First-principles data

At the r²SCAN+rVV10 level, an unsupported 8-cation-layer slab model of the (100) surface of cubic fluorite CeO2 (Fm-3m) (bare) (remark: not checked against measurements) shows a surface stress along the 5.43 Å cell edge (tensile positive) of 1.53 N/m, a τ⊥ (surface stress normal to the 5.43 Å cell edge, tension positive) of 1.53 N/m and an abs. shear surface stress (along the 5.43 Å cell axis) of 4.09 N/m.